DFT results

Q: What does detailed balance with unit sticking on RPBE//rev-vdW-DF2 give for CHCOH(ads) on Ru(10-11) (remark: the same calculation in rev-vdW-DF2 missed its lab check on binding energies)?
A: The log10 k_des(200 °C) in s⁻¹ is -14.2, the log10 k_des(300 °C) in s⁻¹ is -8.6 and the log10 k_des(400 °C) in s⁻¹ is -4.7.

Task: estimate the detailed balance with unit sticking on optB88-vdW//rev-vdW-DF2 result for CoCl2 on Co/Si-terminated CoSi(100) (remark: the same calculation in rev-vdW-DF2 missed its lab check on binding energies).
Answer: log10 k_des(200 °C) in s⁻¹ -22.3, log10 k_des(300 °C) in s⁻¹ -15.3 and log10 k_des(400 °C) in s⁻¹ -10.5

Q: What does detailed balance with unit sticking on rev-vdW-DF2 give for adsorbed SiClF3 on Si-terminated C54-TiSi2(111) (remark: this method missed its lab check on binding energies)?
A: The log10 k_des(200 °C) in s⁻¹ is 13.5, the log10 k_des(300 °C) in s⁻¹ is 13.8 and the log10 k_des(400 °C) in s⁻¹ is 13.9.

Task: estimate the detailed balance with unit sticking on rev-vdW-DF2 result for C2H2 on Al/Ir-terminated IrAl(110) (remark: this method missed its lab check on binding energies).
Answer: log10 k_des(200 °C) in s⁻¹ -11.4, log10 k_des(300 °C) in s⁻¹ -6.5 and log10 k_des(400 °C) in s⁻¹ -3.0

Q: What does detailed balance with unit sticking on optB88-vdW//rev-vdW-DF2 give for CH3CH2CH3(ads) on Rh(211) (remark: the same calculation in rev-vdW-DF2 missed its lab check on binding energies)?
A: The log10 k_des(200 °C) in s⁻¹ is 10.1, the log10 k_des(300 °C) in s⁻¹ is 11.0 and the log10 k_des(400 °C) in s⁻¹ is 11.6.

Q: What does detailed balance with unit sticking on rev-vdW-DF2 give for CH3CH2OH(ads) on Mo(110) (remark: this method missed its lab check on binding energies)?
A: The log10 k_des(200 °C) in s⁻¹ is 7.5, the log10 k_des(300 °C) in s⁻¹ is 9.0 and the log10 k_des(400 °C) in s⁻¹ is 10.1.

Task: estimate the detailed balance with unit sticking on rev-vdW-DF2 result for surface-bound CH3CH2CH2CH3 on (10-11)-oriented hexagonal MoSi2 with silicon termination (remark: this method missed its lab check on binding energies).
Answer: log10 k_des(200 °C) in s⁻¹ 11.4, log10 k_des(300 °C) in s⁻¹ 12.0 and log10 k_des(400 °C) in s⁻¹ 12.3

Task: estimate the detailed balance with unit sticking on rev-vdW-DF2 result for the SiHCl3/TiSi(210) adsorption system (Si-terminated surface, crystal axes chosen so that b < c < a) (remark: this method missed its lab check on binding energies; some starts fell apart, so it may be short-lived).
Answer: log10 k_des(200 °C) in s⁻¹ 1.7, log10 k_des(300 °C) in s⁻¹ 4.3 and log10 k_des(400 °C) in s⁻¹ 6.1